Computed values

When P_Ge in plane 1 of the a-Ti0.50(Si,Ge)0.50/Si0.5Ge0.5 interface (sample 3, site 4, coordination: 2 Ti + 4 Ge) is calculated with r2SCAN (VASP, relaxed), the segregation energy from the bulk is -1.02 eV, the shift of the electron barrier is -0.0042 eV and the volume added by the dopant is 0.0283 Å³.

When substitutional Ga on Si site 1 of plane 4, with 4 Si nearest neighbors, in sample 1 of an amorphous Ti0.33Si0.67 contact to Si is calculated with HSE06+SOC, the segregation energy from the bulk is -0.363 eV and the shift of the electron barrier is 0.705 eV.

We ran r2SCAN (VASP, relaxed, k points: 4) on substitutional As on Si site 4 of plane 4, with 4 Si nearest neighbors, in sample 9 of an amorphous Ti0.50Si0.50 contact to Si and found that its segregation energy from the bulk is -0.0864 eV, its shift of the electron barrier is -0.263 eV and its volume added by the dopant is 5.23 Å³.

We ran PET-MAD (a learned potential, unrelaxed) on S substituting for Ge in plane 2 (site 4, 2 Ge and 2 Si neighbors) at the a-Ti0.33(Si,Ge)0.67/Si0.5Ge0.5 interface, sample 2 and found that its segregation energy from the bulk is -0.753 eV.

When the Si0.5Ge0.5/amorphous Ti0.50(Si,Ge)0.50 interface (sample 15) with As in place of Si at site 1 of layer 1 (neighboring atoms: 3 Ge and 1 Si) is calculated with HSE06+SOC, the segregation energy from the bulk is -1.01 eV and the shift of the electron barrier is -0.417 eV.

We ran PET-MAD (a learned potential, unrelaxed) on tin incorporated in the film on the silicon site surrounded by 7 titanium and 1 silicon atoms (site 12) in sample 2 of silicon contacted with amorphous Ti0.62Si0.38 and found that its segregation energy from the bulk is -0.187 eV.

When substitutional Sb on Si site 1 of plane 1, with 4 Si nearest neighbors, in sample 1 of an amorphous Pt0.50Si0.50 contact to Si is calculated with r2SCAN (VASP, relaxed), the segregation energy from the bulk is -0.95 eV, the shift of the electron barrier is -0.279 eV and the volume added by the dopant is 7.87 Å³.

When P for Si in plane 5 (site 1, with 4 Si as neighbours) at a contact of amorphous Ti0.50Si0.50 on Si, sample 17 is calculated with r2SCAN (VASP, relaxed), the segregation energy from the bulk is -0.312 eV, the shift of the electron barrier is -0.937 eV and the volume added by the dopant is -1.19 Å³.

When the Sb-doped a-Ti0.33(Si,Ge)0.67/Si0.5Ge0.5 interface (sample 4, dopant on Si site 2 in layer 1, coordination 2 Ti + 2 Ge + 2 Si) is calculated with r2SCAN (VASP, relaxed), the segregation energy from the bulk is -0.663 eV, the shift of the electron barrier is -0.108 eV and the volume added by the dopant is 9.52 Å³.

When the Si0.5Ge0.5/amorphous Ti0.50(Si,Ge)0.50 interface (sample 18) with B in place of Si at site 1 of layer 2 (neighboring atoms: 2 Ge and 2 Si) is calculated with HSE06+SOC, the segregation energy from the bulk is -0.471 eV and the shift of the electron barrier is 0.341 eV.

We ran r2SCAN (VASP, relaxed, force limit: 0.01, spin orbit: False) on substitutional In on Si site 1 of plane 2, with 4 Si nearest neighbors, in sample 10 of an amorphous Ti0.50Si0.50 contact to Si and found that its segregation energy from the bulk is -0.651 eV, its shift of the electron barrier is 0.242 eV and its volume added by the dopant is 6.61 Å³.

When a substitutional sulfur impurity at the amorphous-Ti0.50Ge0.50-on-Ge contact (sample 3, atomic plane 1, Ge site 4, first shell of 2 Ti and 3 Ge) is calculated with PET-MAD (a learned potential, unrelaxed), the segregation energy from the bulk is -1.61 eV.

We ran r2SCAN (VASP, relaxed) on Se in a void of the film (site 3, with 3 Ti, 3 Ge and 2 Si as neighbours) at a contact of amorphous Ti0.50(Si,Ge)0.50 on Si0.5Ge0.5, sample 5 and found that its segregation energy from the bulk is -2.70 eV, its shift of the electron barrier is 0.0508 eV and its volume added by the dopant is 15.1 Å³.

We ran HSE06+SOC on a substitutional antimony impurity at the amorphous-Ti0.50Si0.50-on-Si contact (sample 10, atomic plane 1, Si site 2, first shell of 2 Ti and 2 Si) and found that its segregation energy from the bulk is -1.40 eV and its shift of the electron barrier is -0.114 eV.

When the carbon dopant at void site 1, surrounded by 1 Ti and 1 Si atoms, in an amorphous Ti0.50Si0.50 contact layer on silicon (wide sample 8) is calculated with r2SCAN (VASP, relaxed), the segregation energy from the bulk is -0.651 eV, the shift of the electron barrier is 0.00224 eV and the volume added by the dopant is 4.06 Å³.

When interstitial gallium occupying a film void with 4 Ti, 2 Ge and 2 Si neighbours (site 1) in wide model 4 of the amorphous Ti0.50(Si,Ge)0.50-on-Si0.5Ge0.5 contact is calculated with PET-MAD (a learned potential, unrelaxed), the segregation energy from the bulk is 1.45 eV.

When substitutional Se on Si site 1 of plane 1, with 4 Si nearest neighbors, in sample 4 of an amorphous Ti0.33Si0.67 contact to Si is calculated with r2SCAN (VASP, relaxed), the segregation energy from the bulk is -1.90 eV, the shift of the electron barrier is -0.402 eV and the volume added by the dopant is -3.06 Å³.

We ran PET-MAD (a learned potential, unrelaxed) on aluminum incorporated in the film on the silicon site surrounded by 7 titanium and 1 silicon atoms (site 5) in sample 9 of silicon contacted with amorphous Ti0.50Si0.50 and found that its segregation energy from the bulk is 0.0945 eV.

When In_Si at the a-Ti0.50(Si,Ge)0.50/Si0.5Ge0.5 interface (wide sample 7, layer 4, site 1, nearest neighbors: 2 Ge, 2 Si) is calculated with r2SCAN (VASP, relaxed), the segregation energy from the bulk is -0.315 eV, the shift of the electron barrier is 0.267 eV and the volume added by the dopant is 8.04 Å³.

When substitutional B on Si site 1 of plane 3, with 4 Si nearest neighbors, in sample 1 of an amorphous Ni0.50Si0.50 contact to Si is calculated with HSE06 (our DFT code, unrelaxed), the segregation energy from the bulk is -0.5 eV and the shift of the electron barrier is 0.437 eV.

When boron incorporated in the film on the silicon site surrounded by 7 titanium and 2 silicon atoms (site 11) in sample 7 of silicon contacted with amorphous Ti0.50Si0.50 is calculated with r2SCAN (VASP, relaxed), the segregation energy from the bulk is -0.349 eV, the shift of the electron barrier is -0.0166 eV and the volume added by the dopant is -7.97 Å³.

We ran HSE06+SOC on substitutional S on Si site 6, coordinated by 7 Ti and 2 Si, on the film side of the interface between Si and amorphous Ti0.50Si0.50 (wide sample 3) and found that its segregation energy from the bulk is -1.75 eV and its shift of the electron barrier is 0.0354 eV.

When the C-doped a-Ti0.50(Si,Ge)0.50/Si0.5Ge0.5 interface (sample 9, dopant on Si site 2 in layer 1, coordination 1 Ti + 2 Ge + 2 Si) is calculated with r2SCAN (our DFT code, on VASP's structure), the segregation energy from the bulk is 0.139 eV and the shift of the electron barrier is 0.116 eV.

We ran r2SCAN (VASP, relaxed) on Al for Si in the film (site 10, with 5 Pt as neighbours) at a contact of amorphous Pt0.50Si0.50 on Si, sample 3 and found that its segregation energy from the bulk is -1.83 eV, its shift of the electron barrier is 0.0198 eV and its volume added by the dopant is -0.174 Å³.